{"compound": "potassium copper telluride (KCuTe)", "space_group": "P6_3/mmc", "system": "(11-20) slab, 4.4 Å thick layer", "method": "DFT-HSE06", "calculated minimum vertical band gap [eV]": 2.792}
{"compound": "lithium barium gallium phosphide (LiBaGaP2)", "space_group": "C2/m", "method": "vdW-DF-C09", "calculated minimum vertical band gap [eV]": 0.648}
{"compound": "ZnAlPS", "space_group": "R3m", "system": "(11-20) slab, 9.6 Å thick layer", "method": "DFT-HSE06", "calculated minimum vertical band gap [eV]": 2.777}
{"compound": "MgSeO4", "space_group": "I-4", "system": "(100) surface, 5.4 Å film", "method": "DFT-HSE06", "calculated minimum vertical band gap [eV]": 5.749}